Calculated properties

Within r²SCAN, cubic Nd4ZnGa3 in Im-3m is found to have a shear modulus G of 34.7 GPa and an elastic modulus (E) of 87.9 GPa.

Within PBE, hexagonal PrBeB in P63/mmc is found to have a shear modulus G of 36 GPa and an elastic modulus (E) of 95 GPa.